First-principles data

When CCC on Mo(321) is calculated with RPBE//rev-vdW-DF2 (remark: the same calculation in rev-vdW-DF2 missed its lab check), the formation energy (against CH4(g) and H2(g)) is 4.15 eV.
When cyclo[C(C(CH)(CH3))CHCHC(CH2)CHCH]/Ru(10-11) adsorption system is calculated with r2SCAN+rVV10//rev-vdW-DF2 (remark: the same calculation in rev-vdW-DF2 missed its lab check), the formation energy (against CH4(g) and H2(g)) is 7.26 eV.